DFT results

With HSE06, we obtain for the (110) surface of Pd2NiTe2 in Ibam (10.9 Å film) a density of states within about 0.2 eV of the Fermi energy of 0.381 states/eV per atom.
Calculations on Hf substituting for Sr in SrRuO3 in I4/mcm (1 in 8) with PBEsol yield a density of states within about 0.4 eV of the Fermi energy of 0.577 states/eV per atom, a spin polarisation of the electronic states near the Fermi level of -26.61 %, a net spin magnetic moment per cell of 11.66 μ_B and a largest local spin magnetic moment μ_spin of 0.874 μ_B.
Calculations on a neutral Ca-on-Pt antisite defect in tetragonal CaPt4P2 in P42/mnm, tetragonal (cell size N_atoms = 28) with r2SCAN yield a density of states within about 0.4 eV of the Fermi energy of 0.401 states/eV per atom.
With HSE06, we obtain for rhombohedral Ta7Ir6 (10-11) in R-3m, rhombohedral (t_film = 13.4 Å) a density of states within about 0.2 eV of the Fermi energy of 0.709 states/eV per atom.
Calculations on vanadium replacing Hf in tetragonal hafnium oxide (1 out of 16) with r2SCAN yield a calculated energy gap between occupied and unoccupied states of 0.795 eV.
Calculations on a neutral Ir vacancy in cubic Ca4Ir in Pm-3m, cubic (supercell of 40 atoms, under calcium-rich conditions) with PET-OMAD-S (machine-learned potential) yield a formation enthalpy of -0.48 eV.
Calculations on orthorhombic ScCu2Si (001) in Cmcm, orthorhombic (t_film = 9.5 Å) with WC yield a work function of 3.65 eV.
Calculations on rhombohedral Au6Cu7 (10-11) in R-3m, rhombohedral (t_film = 8.4 Å) with HSE06 yield a density of states within about 0.2 eV of the Fermi energy of 0.249 states/eV per atom.